a free-standing (001) film of 5 cation layers cut from non-polar orthorhombic (Pbcn) Hf0.5Zr0.5O2, indexed on a 5.0 × 5.7 × 5.2 Å cell, Hf and Zr in alternate planes, bare | HSE06 on r2SCAN+rVV10 geometries (remark: this method missed its lab check; the k-mesh can miss a band edge) | ionization energy from the bulk VBM averaged over both surfaces: 8.23 eV